rev-vdW-DF2 gives zinc-blende GaSb in F-43m (+1.2% shear strain between [001] and [110]) an E_strain of 0.502 meV/atom and a τ of 0.391 GPa.